At the r2SCAN level, an unsupported 1.23-nm-thick nanosheet with (111) faces, made of cubic cobalt disilicide (space group Fm-3m) (12 atomic layers thick, terminated on each side by Si 0.77 Å above the next Co plane before relaxation, ordered top-side H adsorption at 8.2×10¹⁴ atoms/cm², [10-1] transport at 300 K, resolved by projection onto atom-centered spheres) shows a fraction of the ballistic conductance carried by layer 12 from the top (Si) of 5.2 %. According to PBEsol, monoclinic (P21/c) ZrO2 with Mg on 3.12% of the cation sites and Nb on 6.25% of the cation sites (stress-free, one quasi-random Zr29Nb2MgO64 cell) (remark: not checked against measurements) has a pseudocubic lattice parameter, shortest axis of 5.112 Å, a b_pc (a_pc ≤ b_pc ≤ c_pc) of 5.195 Å and a long-axis lattice parameter of the pseudocubic cell of 5.286 Å.